First-principles data

When Mn substituting for Sc at the Σ3 (112)[1-10] symmetric tilt grain boundary in L1_2 Al3Sc (solute coverage of one atom per 1.64 nm²) is calculated with RPBE (remark: not checked against measurements; the cut leaves faces that lie above the crystal's plain ones), the ΔW_sep per solute atom (Rice-Wang), as-cleaved solute site, negative for embrittlement is 0.05 eV.